{"formula": "half-Heusler TaIrGe", "xc": "DFT (r2SCAN)", "shear modulus [GPa]": 85.8, "Young's modulus [GPa]": 227}
{"formula": "Ca39 O40 Ru1", "sg": "P4/m", "xc": "DFT (r2SCAN)", "shear modulus [GPa]": 82, "Young's modulus [GPa]": 200}
{"formula": "N6 Ti3 W1", "sg": "Ia3̄", "xc": "DFT (r2SCAN)", "shear modulus [GPa]": 135, "Young's modulus [GPa]": 342}
{"formula": "As2 Cs3 Sc1", "sg": "Ibam", "xc": "DFT (r2SCAN)", "shear modulus [GPa]": 8, "Young's modulus [GPa]": 21}